hybrid DFT (HSE06) run on CdHf(PO4)2 [C2/m] finished: theoretical band gap = 5.62 eV
r²SCAN+rVV10 run on MgCd2Br6 [C2/m] finished: theoretical band gap = 3.62 eV
r²SCAN+U run on LiNpSn2Cl8 [#2] finished: theoretical band gap = 2.72 eV
hybrid DFT (HSE06) run on SrSnSi [#12] finished: theoretical band gap = 0.00 eV
DFT (r2SCAN) run on La3Rh8Pd [#166] finished: theoretical band gap = 0.00 eV
DFT (r2SCAN) run on LaRu2SnP [#129] finished: theoretical band gap = 0.00 eV
hybrid DFT (HSE06) run on Sr2SiSe2S2 [#11] finished: theoretical band gap = 3.47 eV
hybrid DFT (HSE06) run on HgMnCl4 [#166] finished: theoretical band gap = 3.43 eV
hybrid DFT (HSE06) run on Sc2Ge2O7 [Fd-3m] finished: theoretical band gap = 5.60 eV
hybrid DFT (HSE06) run on Na2CoTe2F [#164] finished: theoretical band gap = 0.25 eV
hybrid DFT (HSE06) run on Sc2S3 [#12] finished: theoretical band gap = 1.91 eV [observed: Sc2S3 (Fddd): band gap 2.8 eV]
hybrid DFT (HSE06) run on NaSc(CN2)2 [#60] finished: theoretical band gap = 4.41 eV
hybrid DFT (HSE06) run on Sc2Br3 [C2/m] finished: theoretical band gap = 1.09 eV
hybrid DFT (HSE06) run on CsTl2SrCl5 [#71] finished: theoretical band gap = 5.09 eV
DFT (r2SCAN) run on Ca4Cu3Ge [#25] finished: theoretical band gap = 0.00 eV
hybrid DFT (HSE06) run on LaIrGeSi2 [#107] finished: theoretical band gap = 0.00 eV
hybrid DFT (HSE06) run on SrCd2F6 [P-31m] finished: theoretical band gap = 6.16 eV
hybrid DFT (HSE06) run on C8H7BaNO5 [#2] finished: theoretical band gap = 3.76 eV
hybrid DFT (HSE06) run on CaZrO3 [#63] finished: theoretical band gap = 4.55 eV
hybrid DFT (HSE06) run on KMn3FeO8 [Cm] finished: theoretical band gap = 2.70 eV
r²SCAN+rVV10 run on Rb2NaScBr6 [#87] finished: theoretical band gap = 3.65 eV
hybrid DFT (HSE06) run on SrCaW2O8 [#119] finished: theoretical band gap = 6.09 eV
hybrid DFT (HSE06) run on C20H20N6NiO10 [#2] finished: theoretical band gap = 2.46 eV
hybrid DFT (HSE06) run on Cs2Y2Bi2S [#139] finished: theoretical band gap = 0.00 eV